Computed values

| formula | system | functional | remark | result |
|---|---|---|---|---|
| amorphous SiO2 with 4.1 OH per nm² | Hf atom (bonded to 4 I, and to 2 O of the surface) of intact adsorbed HfI4, coverage 0.69 per nm² | r2SCAN ΔSCF on r2SCAN+rVV10 geometries | its lab check passed, but had no case like this; one small patch, and a learned potential made the glass; the surface is metastable, as it has a lower form; its calibration, in a metal, may not carry over; less sure for a transition metal in a compound | EB(Hf 4f7/2) (adsorbate-free surface E_vac = 0, calibrated to one experimental line) 22.34 eV |
| hydroxyl-covered monoclinic HfO₂(1̄11) with OH densities of 2.3 nm⁻² (terminal) and 2.3 nm⁻² (bridging) | surface Hf atom (bonded to 6 O, and to N of the adsorbate; 1.8 Å below the adsorbate-free surface's top heavy atom) beside intact adsorbed N2H4, θ = 0.76 nm⁻² | HSE06 ΔSCF on r2SCAN+rVV10 geometries | its lab check passed, but had no case like this; its calibration, in a metal, may not carry over; less sure for a transition metal in a compound | EB(Hf 4f7/2) (adsorbate-free surface E_vac = 0, calibrated to one experimental line) 21.38 eV |
| Ru(0001)-p(2×2)-O (θ = 1/4, hcp sites) | Hf atom (bonded to 10 C and 2 Cl, and to O of the surface) of intact adsorbed HfCp2Cl2, θ = 0.99 nm⁻² | r2SCAN ΔSCF on r2SCAN+rVV10 geometries | its lab check passed, but had no case like this; its calibration, in a metal, may not carry over; less sure for a transition metal in a compound | Hf 4f7/2 binding energy (referenced to the Fermi level, calibrated to one measured line) 16.52 eV |
| (0001) surface of β-Si₃N₄ with NH₂ and NH coverages of 6.0 and 6.0 nm⁻² | Hf atom (in C9H24HfN3; bonded to 3 N, and to 2 N of the surface) of the adsorbed product of the step N-H* + Hf(NEtMe)4 → N-Hf(NEtMe)3* + HNEtMe, θ = 0.67 nm⁻² | PBEsol ΔSCF on r2SCAN+rVV10 geometries | its lab check passed, but had no case like this; its calibration, in a metal, may not carry over; the product may have lower forms; less sure for a transition metal in a compound | EB(Hf 4f7/2) (adsorbate-free surface E_vac = 0, calibrated to one experimental line) 18.94 eV |